Simulation summary

r2SCAN+rVV10 with HSE06 band edges gives I4/mmm In(101) on R-3m B6P(0001) (remark: this method failed a lab check: a barrier's change between two metals on one substrate) an electron barrier of 0.984 eV and a hole barrier of 2.22 eV. r2SCAN+rVV10 with HSE06 band edges gives Fm-3m InTe(111) on Fd-3m MgAl2O4(111) (remark: this method failed a lab check: a barrier's change between two metals on one substrate) an electron barrier of 4.15 eV and a hole barrier of 3.12 eV.